Calculated properties

CePa4 (P4/nmm) by r2SCAN => E<sub>form</sub> 0.04 eV per atom
Lu2CuAgPb2 (P3m1) by r2SCAN => E<sub>form</sub> -0.39 eV per atom
Th2O2NF (R3m), (11-20) surface by HSE06, with the vacuum from r²SCAN => HSE06 ionization potential 4.59 eV, depth of the HSE06 conduction band minimum below the vacuum level 0.05 eV
boron oxyfluoride (010) (Iba2) by r²SCAN+D4 => E<sub>vac</sub> − E<sub>VBM</sub> 10.90 eV
Al-doped 4H-SiC (N_Al = 10^19.55 cm⁻³, T<sub>growth</sub> = 1700 °C, anion share = 0.9) by VASP (PBEsol with hybrid band edges) => common logarithm of the number of holes per cubic centimeter 17.08, acceptor level above the valence band maximum 0.354 eV, decimal logarithm of the compensation charge density in cm⁻³ 16.84, solute supersaturation Δμ -0.0470 eV
BaTiO3 (P63/mmc), (10-10) surface by r²SCAN+rVV10 => E<sub>vac</sub> − E<sub>VBM</sub> 4.37 eV
ZrAsS (Immm) by r2SCAN => atomic volume 19.4 A^3/atom
EuGeF (R-3m) by r2SCAN => calculated bandgap 0.00 eV
H3GeNMe2 at 120 °C by B3LYP-D3(BJ) => transition-state energy on oxide 0.05 eV, ΔE of reaction on oxide -0.42 eV
bismuth chloride (0001) (R-3) by r²SCAN+rVV10 => ionization energy (IE) calculated with a semilocal XC functional 7.82 eV, depth of the conduction band minimum below the vacuum level in semilocal DFT 4.35 eV
CsTlF<sub>2</sub> (P2<sub>1</sub>/c) by HSE06 => calculated minimum vertical gap between the valence and conduction bands 4.89 eV
VW<sub>2</sub>B<sub>4</sub> (P4<sub>2</sub>/mmc) by r2SCAN => E<sub>form</sub> -0.52 eV per atom